| formula | case | functional | remark | result |
|---|---|---|---|---|
| otherwise clean Si(001)-(2×1) surface | reaction Ga(CH3)2* → GaCH3* + CH3* (decomposition of an adsorbed fragment; the group's CH3 moves to a surface Si atom that is three or more bonds from its site, and its Ga atom bonds to a surface Si atom that is two bonds from its site) at the two atoms of one dimer (Si-Ga(CH3)2 and Si-CH3), 2.36 nm² cell | transition-state theory on r2SCAN+rVV10 | this method missed its lab check on barriers; a state with two lone dangling bonds may have a lower, spin-polarized form | log10 of the rate constant in s⁻¹ at 400 °C 10.2; log10 of the rate constant in s⁻¹ at 600 °C 10.5; log10 of the rate constant in s⁻¹ at 800 °C 10.8; log10 of the rate constant in s⁻¹ at 1000 °C 10.9 |
| OH-terminated α-cristobalite SiO₂(101), 4.9 single SiOH/nm² | reaction O-H* + YCp3 → O-Y(C5H5)2* + CpH (first ligand exchange), 1.63 nm² cell | transition-state theory on rev-vdW-DF2//r2SCAN+rVV10 | r2SCAN+rVV10 missed its lab check on barriers; the products lie above the transition state | lg(k/s⁻¹), adsorbed state → TS, at 100 °C 6.6; lg(k/s⁻¹), adsorbed state → TS, at 200 °C 7.9; lg(k/s⁻¹), adsorbed state → TS, at 300 °C 8.8; lg(k/s⁻¹), adsorbed state → TS, at 400 °C 9.4 |
| otherwise bare Si(001)-2×1 surface with rebonded SB-type steps | reaction H* + H* → H2(g) (recombinative desorption) at two neighbouring rebonded atoms at a step's foot (Si-H and Ge-H), 4.73 nm² cell | transition-state theory on rev-vdW-DF2//r2SCAN+rVV10 | r2SCAN+rVV10 missed its lab check on barriers; a structure isn't fully relaxed; the steps were kept buckled, though a level form with spins is lower in some methods | log10 of the rate constant in s⁻¹ at 400 °C 2.0; log10 of the rate constant in s⁻¹ at 600 °C 4.6; log10 of the rate constant in s⁻¹ at 800 °C 6.3; log10 of the rate constant in s⁻¹ at 1000 °C 7.4 |